First-principles data

Calculations on diffusion of the pair of substitutional Cu and a vacancy on Al sites along the Σ5 (310)[001] symmetric tilt grain boundary in CsCl-type RhAl with GGA-PBEsol (remark: not checked against measurements) yield an energy change on moving the defect from bulk RhAl to the boundary (negative if energetically favourable) of -0.37 eV.

With harmonic transition-state theory on optB88-vdW//rev-vdW-DF2, we obtain for the reaction Pt(CH3)2(cod)* → Pt(CH2)(CH3)(cod)* + H* on Pt(111) (cod: 1,5-cyclooctadiene) (remark: the same calculation in rev-vdW-DF2 missed its lab check on barriers; an adsorbate's ring lies on the surface, and has nearly left its metal; it probably has a faster way to split) a log10 of the backward rate constant in site⁻¹ s⁻¹ at 300 °C and unit coverages of 5.6.

With r2SCAN+rVV10, we obtain for the band of the O-H stretch of weakly hydrogen-bonded OH bonded to two Zn (one mode per cell) at the reacting site after the step O-H* + SiH3(NiPr2) → O-SiH3* + HNiPr2 on a-InGaZnO$_{4}$ with 6.9 surface OH sites per nm² (simulation cell of 1.2 nm²) (remark: not checked against measurements; one small patch, and a learned potential made the glass; the product may have lower forms) an IR intensity per cell with the field normal to the surface of 18 km/mol.

Calculations on the etch step Cl2(g) → Cl (on its neighbour Ge) + Cl (on the site's own Ge), with the surface's Ge-Ge (the named bond) parted (the first reaction of Cl2 near the Ge-Ge chain bond of (*Ge)(*GeF)GeF2; once the site has reacted with 1 F2) on F-terminated Ge(110) with one F per top-layer Ge atom (cell area 1.36 nm²) with r2SCAN+rVV10 yield a zero-point vibrational energy correction to the barrier from the adsorbed state of -0.01 eV, a change in zero-point energy from the separated reactants to the transition state of 0.01 eV, a ZPE correction to E$_{ads}$ before reaction of 0.02 eV and a zero-point energy correction to the reaction energy, from separated reactants to product of 0.04 eV.

With LAK ΔSCF on r2SCAN geometries, we obtain for a Zn atom (neighbours O at 1.92, 1.95, 1.96 and 2.07 Å; nearest metal Zn at 2.64 Å) in amorphous In-Zn oxide (In:Zn = 1:2) (defect-free, quenched sample 5) (remark: not checked against measurements; a learned potential made the glass) a ΔBE(Zn 2p) relative to the Zn mean in the defect-free film of 0.00 eV.

Calculations on an O vacancy plus H close to the interface between Al$_{2}$O$_{3}$ and the (0001) face of GaN (depth 4.8 Å in a-Al$_{2}$O$_{3}$ from interface 1 with the Ga face (0001) of GaN) with HSE (remark: one site in one model) yield a total spin magnetic moment (q = +1) of 0.00 μ_B, a nearest-neighbor distance of the H atom, to Al, charge state +1 of 1.655 Å and an IAO atomic charge of H for the defect in charge state +1 of -0.28 e.

Calculations on an O atom (bonded to 3 Ga at 1.84 to 1.93 Å) in amorphous In-Ga oxide (In:Ga = 1:2) (defect-free, quenched sample 7) with HSE06 on r2SCAN geometries (remark: such values missed their lab check; a learned potential made the glass) yield a C_Q(¹⁷O) of 6.82 MHz.

Calculations on a La–Lu defect pair (La$_\text{Hf}$–Lu$_\text{Hf}$) in m-hafnium oxide (charge -1, spin 1/2, about C1 symmetry, nucleus: O with 1 Hf at 2.07 Å, 1 O at 2.13 Å, 1 Lu at 2.14 Å and 1 La at 2.30 Å, with the most spin) with r2SCAN on HSE06 geometries (remark: this charge is never the stable one; in a test radical the isotropic part was over 25% off the all-electron value) yield an isotropic hyperfine parameter a for ¹⁷O of -79.5 MHz and a ¹⁷O anisotropic HFCC A$_{aniso}$ (A∥ = A$_{iso}$ + 2A_aniso) of -82.2 MHz.

Calculations on vacancy-mediated Te diffusion on the C sublattice in cubic diamond (carbon) (path: the lowest for long-range travel, charge 0) with GGA-PBEsol (remark: depends on the cell's size; the same calculation in r2SCAN missed its lab check) yield a pressure derivative of the migration barrier, dE_m/dP of 3.1 Å³, a strain derivative of the migration barrier for biaxial strain in the (001) plane (tensile positive), minimum over orientations of -422 meV/%, a maximum ∂E$_{m}$/∂ε$_{biax}$ over orientations, (001) plane, tensile strain positive of 84 meV/%, a minimum strain derivative of the migration barrier over orientations, uniaxial stress along [110] (tensile strain positive) of -341 meV/% and a maximum strain derivative of the migration barrier over orientations, uniaxial stress along [110] (tensile strain positive) of 366 meV/%.

With optB88-vdW//rev-vdW-DF2, we obtain for CH$_{3}$O on the (10-15) surface of ruthenium precovered with 8.9 CO species per nm² (A = 1.35 nm²) (remark: the same calculation in rev-vdW-DF2 missed its lab check on clean surfaces; the layer rearranges into a higher form than its reference, and a lower one may exist; the search may have missed a lower arrangement of the layer) a ΔE$_{f}$ (vs. CH$_{4}$(g), H$_{2}$O(g), H$_{2}$(g)) of 0.13 eV and an adsorption energy relative to that on the clean surface (positive = destabilized) of 0.25 eV.

With HISS, we obtain for a Ge vacancy defect near the (001) Ge/GeO$_{2}$ interface (layer: amorphous GeO$_{2}$, distance from interface 2: 0.1 Å, bonded atoms: 1 Ge + 3 O) (remark: one site in one model; the defect moves or rebonds away from this site; includes a wider rearrangement of the stack; the carrier is trapped on other atoms nearby; not converged with the cell's size; the same calculation in HSE06 missed its lab check) an effective electron correlation energy, U_eff, of the defect in charge state 0 of 3.13 eV.

With rev-vdW-DF2, we obtain for Al substitutional at the S site of freestanding single-layer 1T-HfS$_{2}$ (remark: depends on the cell's size; not checked against measurements) an E$_{f}$(q=0) relative to fcc Al and α-S of 4.18 eV.

Calculations on an In atom (with a share of the trapped electrons; neighbours O at 2.08, 2.08, 2.19 and 2.25 Å; nearest metal In at 2.88 Å; 1.7 Å from the defect) at an O vacancy (charge 0; the missing O was bonded to 4 In; nearest metals In at 1.7 Å, In at 2.2 Å, In at 2.3 Å, In at 2.6 Å and In at 3.8 Å) in am-In$_{2}$O$_{3}$ with HSE06 on r2SCAN geometries (remark: such values missed their lab check, which had only other elements; a learned potential made the glass; it may ionize in a larger cell; includes a lasting rearrangement of the glass; the sign means little, as η is near 1) yield a ¹¹⁵In NQCC (C_Q) of -188 MHz and an electric field gradient asymmetry parameter of 0.93.

With RPBE//rev-vdW-DF2, we obtain for the surface reaction SiH$_{3}$Cl* → SiH$_{2}$Cl* + H* over CoSi(100) (Co/Si termination) at an acac coverage of 2.6 per nm² (1.56 nm² cell, acac: acetylacetonate) (remark: the barrier may be too high, as the path starts above the reactants' lowest state) a reverse reaction barrier with respect to separately adsorbed products of 1.02 eV and a saddle-point energy with respect to the gaseous reactant of 0.92 eV.

With GGA-PBEsol, we obtain for the band of the antisymmetric Al-C stretch of CH3 bonded to two Al (mixed with the symmetric Al-C stretch of CH3 bonded to Al; one mode per cell) at the reacting site after the step O-SiMe3* + Al2Me6 → O-Al2Me5* + SiMe4 (earlier: SiMe3(NMe2) binds at O-H and loses NMe2 as HNMe2) on α-cristobalite SiO$_{2}$(101) surface with 4.9 single silanol groups per nm² (simulation cell of 1.6 nm²) (remark: not checked against measurements; the product may have lower forms) an IR intensity per cell with the field normal to the surface of 3.2 km/mol.

Calculations on a Si vacancy near the interface of Si2N2O on Si(001) (7.8 Å into the Si from interface 1, at a site bonded to 4 Si) with HISS (remark: one site in one model; shallow levels aren't counted; a nearby site is lower; a lower state of another sort isn't counted) yield a stable charge state q for E$_{F}$ = E$_{V}$ (Si) of 2 e and a thermodynamically stable charge state for E$_{F}$ at the Si CBM of -2 e.

With BEEF-vdW on rev-vdW-DF2 geometries, we obtain for an ordered monolayer of the thiol C12H26S (R-SH → RS* + H*, R = dodecyl, H* on a surface anion) on bare tetragonal SrTiO3(001), TiO2-ended (grafting density 3.3 molecules/nm², 1 per simulation cell) (remark: not checked against measurements) an average reaction energy per adsorbate (uncoated surface and gas as reference, negative = favourable) of -1.62 eV.

With r2SCAN ΔSCF on r2SCAN+rVV10 geometries, we obtain for an O atom (bonded to C, and to Si of the surface) of intact adsorbed HCOOH on pristine (0001) facet of β-phase Si$_{3}$N$_{4}$ (surface coverage 0.67 nm⁻²) (remark: its lab check passed, but had no case like this; the surface is metastable, as it has a lower form; at best metastable, as a reacted form is lower) a BE(O 1s) relative to E$_{vac}$ of the surface prior to adsorption (single-line experimental calibration) of 537.48 eV.

Calculations on gaseous SiMe2Cl2 (name: dichlorodimethylsilane) with G0W0@ωB97X-D3(BJ)//ωB97X-D3(BJ) yield an ionization energy of occupied level 1, counted from the highest, degenerate levels grouped of 11.2 eV, an ionization energy of occupied level 2, counted from the highest, degenerate levels grouped of 11.6 eV, an ionization energy of occupied level 3, counted from the highest, degenerate levels grouped of 12.0 eV, an ionization energy of occupied level 4, counted from the highest, degenerate levels grouped of 13.0 eV, an ionization energy of occupied level 5, counted from the highest, degenerate levels grouped of 13.5 eV and an ionization energy of occupied level 6, counted from the highest, degenerate levels grouped of 14.7 eV.

With GGA-PBEsol, we obtain for a Mn interstitial (Mn$_\text{i}$) in 3C-silicon carbide (charge state +2, 5 unpaired electrons) a separation between the manganese atom and each of its 4 nearest carbon atoms of 1.95 Å, a radial force constant k$_{r}$ between Mn and each of its 4 nearest C neighbours of 12.2 eV/Å², a separation between the manganese atom and each of its 6 nearest silicon atoms of 2.33 Å and a radial force constant k$_{r}$ between Mn and each of its 6 nearest Si neighbours of 7.4 eV/Å².

Calculations on a B interstitial (B$_\text{i}$) in zinc blende aluminum phosphide in #216 (defects of charge +1 at 1 × 10²⁰ cm⁻³, no scattering by free electrons or holes) with r2SCAN + T-matrix and Boltzmann transport (remark: this method missed its lab check on dopants that give free carriers; the defect's scattering is probably a little low) yield an average inverse phonon lifetime due to defects at 1 THz of 0.33 ns⁻¹, an average inverse phonon lifetime due to defects at 1.5 THz of 2.5 ns⁻¹, an average inverse phonon lifetime due to defects at 2 THz of 16 ns⁻¹, an average inverse phonon lifetime due to defects at 3 THz of 220 ns⁻¹, an average inverse phonon lifetime due to defects at 4 THz of 98 ns⁻¹ and an average inverse phonon lifetime due to defects at 6 THz of 77 ns⁻¹.

With LDA on r2SCAN+rVV10 geometries, we obtain for an orthorhombic (Pca2_1) Hf$_{0.5}$Zr$_{0.5}$O$_{2}$(001) ferroelectric capacitor with Mo(110) electrodes at zero bias (8 cation planes thick, ordered alloy, bcc Mo strained to fit the film, single domain, polarization counted from cubic fluorite, with In in place of all the outermost cations and 1/2 O removed for each outermost cation at its top interface, at the bottom electrode) (remark: the same calculation in r2SCAN+rVV10 missed its lab check; an interface reacted; includes any change in the interface's bonding) a change in electron barrier height on polarisation reversal (pointing away from the electrode minus towards it) of 0.29 eV.

Calculations on C on Be's site in wurtzite BeO in P63mc (charge -2, C relaxed off the site, like an interstitial beside a vacancy, no free-carrier scattering, 1e20 defects/cm³) with PBEsol (partly with r2SCAN force constants) + T-matrix and Boltzmann transport (remark: the same calculation in r2SCAN missed its lab check on dopants that give free carriers; the defect's scattering is probably a little low) yield a lattice thermal conductivity perpendicular to the c axis at 300 K of 125 W/m·K and a lattice thermal conductivity along the c axis at 300 K of 131 W/m·K.

Calculations on randomly distributed Ti_Mo substitutional defects in cubic molybdenum in #229 (concentration of 12.0 per 100 host sites) with GGA-PBEsol yield a mass density of 9.85 g cm⁻³ and a volume dilatation referred to a perfect lattice of as many sites (uncertain by no less than 0.5 percentage points) of -0.1 %.